Simulation summary

formula & space group & method & density [g/cm³] & cohesive energy [eV/atom] & states at Fermi level [per eV per atom] \\
\hline
Mn2Co4Ga & P21/m & DFT (r2SCAN) & 8.21 & 4.18 & 0.622 \\